DFT results

Q: What does RPBE//rev-vdW-DF2 give for the reaction Mo(PhEt)2* → Mo(PhEt)* + PhEt* on Mo(321) precovered with 5.4 CO per nm² (1.67 nm² cell, PhEt: ethylbenzene) (remark: an adsorbate's ring lies on the surface, and has nearly left its metal)?
A: The activation energy (Ea) relative to the adsorbed reactant state is 0.49 eV.

Q: What does rev-vdW-DF2 give for CO* elimination from Rh(acac)(CO)2* to Rh(acac)(CO)* on Rh(211) precovered by 11.2 B per nm² (1.78 nm² cell, acac: acetylacetonate) (remark: this method missed its lab check on clean surfaces' barriers; the surface itself rearranges)?
A: The activation energy (Ea) relative to the adsorbed reactant state is 0.18 eV and the transition-state level on the energy profile, with the gas-phase reactant as zero is -3.19 eV.

Q: What does rev-vdW-DF2 give for SiH3Cl* → SiH3* + Cl* on O-precovered, Si-terminated Mo3Si(110) (17.0 O/nm²) (1.35 nm² cell) (remark: this method missed its lab check on clean surfaces' barriers; the surface itself rearranges; the layer rearranges into a lower form than its reference; it may split as it lands; the layer has a lower arrangement that the search missed; the barrier may be too high, as the path starts above the reactants' lowest state; counts from the reactant's rearranged layer; the top may be too high, as its layer is in a higher form than the reactant's; the search may have missed a lower arrangement of the layer; may include a further rebuilding of the surface)?
A: The activation energy (Ea) relative to the adsorbed reactant state is 2.84 eV.

Q: What does RPBE//rev-vdW-DF2 give for the reaction SiH3N(CH3)2* → N(CH3)2* + SiH3* on Si-terminated PtSi(011) (axes b < a < c) precovered with 6.3 Cl per nm² (1.58 nm² cell) (remark: the surface itself rearranges; the reactant is unbound in this method, so this means little)?
A: The activation energy (Ea) relative to the adsorbed reactant state is 2.33 eV.